Simulation summary

Within PBEsol, LaLi$_2$GaO$_4$ (C2/m, #12) (pressure: 10 GPa) is found to have a lattice parameter a of 11.21 Å, a unit cell dimension b of 3.140 Å, a c-axis lattice parameter of 5.661 Å, a calculated density of 5.302 g cm⁻³ and a mean distance to the closest neighbouring atom of 1.932 Å.

Within PBEsol, Na$_3$Hg (Fm$\bar{3}$m, #225) (pressure: 1.5 GPa) is found to have a lattice parameter a of 7.370 Å, a calculated density of 4.472 g cm⁻³, a mean distance to the closest neighbouring atom of 3.191 Å, a minimum distance from Na to its nearest neighbors of 3.191 Å, a longest Na bond length in the first coordination shell of 3.191 Å and a dilatation ΔV/V of -8.280 %. Experimentally, Na3Hg (α, Na3As type, P63/mmc) at ambient pressure has a density of 3.56 g/cm³ (307 K, X-ray density from lattice parameters).

PbHfO$_2$S (P4/mmm, #123) was studied in LDA, where its lattice parameter a equals 4.047 Å, its c-axis lattice parameter equals 5.051 Å, its calculated density equals 9.028 g cm⁻³, its mean distance to the closest neighbouring atom equals 2.291 Å, its minimum distance from Pb to its nearest neighbors equals 2.861 Å and its longest Pb bond length in the first coordination shell equals 3.236 Å.

Within PBE+D3(BJ), the lead cadmium iodide PbCdI4 (P3m1, No. 156) (biaxially strained by +2.4% in the (0001) plane) is found to have a lattice parameter a of 4.475 Å, a c-axis lattice parameter of 13.67 Å, a calculated density of 5.795 g cm⁻³, a mean distance to the closest neighbouring atom of 3.141 Å, a minimum distance from Pb to its nearest neighbors of 3.228 Å and a longest Pb bond length in the first coordination shell of 3.229 Å.

Within PBEsol, Pt2Ni2GeSi3 (Pm) (+1.6% biaxial strain in the (001) plane) is found to have a lattice parameter a of 5.406 Å, a unit cell dimension b of 3.561 Å, a c-axis lattice parameter of 5.796 Å, a calculated density of 9.887 g cm⁻³, a mean distance to the closest neighbouring atom of 2.355 Å and a minimum distance from Ni to its nearest neighbors of 2.290 Å.

VPtS$_2$Se$_2$ (P$\bar{3}$m1, #164) was studied in PBE+D3(BJ), where its lattice parameter a equals 3.514 Å, its c-axis lattice parameter equals 20.98 Å, its calculated density equals 6.930 g cm⁻³, its mean distance to the closest neighbouring atom equals 2.439 Å, its minimum distance from V to its nearest neighbors equals 2.413 Å and its longest V bond length in the first coordination shell equals 2.511 Å.

cubic boron arsenide (F$\bar{4}$3m, #216) was studied in PBE, where its lattice parameter a equals 4.820 Å, its calculated density equals 5.087 g cm⁻³, its mean distance to the closest neighbouring atom equals 2.087 Å, its minimum distance from B to its nearest neighbors equals 2.087 Å and its longest B bond length in the first coordination shell equals 2.087 Å. Experiment gives it a = 4.777 Å and a density of 5.22 g/cm³ (zincblende, 300 K).

ordered Hf$_{0.5}$Zr$_{0.5}$SiO$_4$ (I$\bar{4}$m2, #119) was studied in PBEsol, where its lattice parameter a equals 6.590 Å, its c-axis lattice parameter equals 5.973 Å, its calculated density equals 5.812 g cm⁻³, its mean distance to the closest neighbouring atom equals 1.713 Å, its minimum distance from Si to its nearest neighbors equals 1.632 Å and its longest Si bond length in the first coordination shell equals 1.633 Å.

A 2D slab of SnSSe was studied in PBE, where its lattice parameter a equals 3.788 Å, its unit cell dimension b equals 13.09 Å, its mean distance to the closest neighbouring atom equals 2.643 Å, its out-of-plane distance between the outermost atoms equals 3.299 Å, its minimum distance from S to its nearest neighbors equals 2.583 Å and its longest S bond length in the first coordination shell equals 2.622 Å.

Within PBEsol, HfZr$_2$S$_6$ (P$\bar{3}$m1, #164) ((0001) plane strained biaxially by -1.5%) is found to have a lattice parameter a of 4.616 Å, a c-axis lattice parameter of 8.879 Å, a calculated density of 5.609 g cm⁻³, a mean distance to the closest neighbouring atom of 2.542 Å, a minimum distance from Zr to its nearest neighbors of 2.547 Å and a longest Zr bond length in the first coordination shell of 2.700 Å.

ordered Cd$_{0.5}$Zn$_{0.5}$Te (P3m1, #156) was studied in r²SCAN, where its lattice parameter a equals 4.459 Å, its c-axis lattice parameter equals 7.394 Å, its calculated density equals 5.647 g cm⁻³, its mean distance to the closest neighbouring atom equals 2.701 Å, its minimum distance from Te to its nearest neighbors equals 2.652 Å and its longest Te bond length in the first coordination shell equals 2.827 Å.

Within PBEsol, bcc titanium is found to have a lattice parameter a of 3.204 Å, a calculated density of 4.833 g cm⁻³ and a mean distance to the closest neighbouring atom of 2.775 Å. When Ti (Im-3m) is measured, a = 3.307 Å (β) and the density is 4.35 g/cm³ (β, bcc, high-temperature phase).

CdAsTe$_3$ (C2/m, #12) was studied in PBE+D3(BJ), where its lattice parameter a equals 7.010 Å, its unit cell dimension b equals 12.19 Å, its c-axis lattice parameter equals 7.542 Å, its calculated density equals 6.165 g cm⁻³, its mean distance to the closest neighbouring atom equals 2.648 Å and its ∠(a, c) of the conventional cell equals 107.6 °.

Er$_3$Cr$_3$Ge$_2$As (P2$_1$/m, #11) was studied in PBE, where its lattice parameter a equals 6.998 Å, its unit cell dimension b equals 4.097 Å, its c-axis lattice parameter equals 12.05 Å and its ∠(a, c) of the conventional cell equals 91.10 °.

Within PBEsol, Rb2PdAgF6 (I4/mmm) is found to have a lattice parameter a of 6.111 Å, a c-axis lattice parameter of 8.673 Å, a calculated density of 5.119 g cm⁻³ and a mean distance to the closest neighbouring atom of 2.269 Å.

Ba$_2$CoPd$_4$Al$_4$ (Cmce, #64) was studied in PBE, where its lattice parameter a equals 10.01 Å, its unit cell dimension b equals 14.42 Å and its c-axis lattice parameter equals 6.193 Å.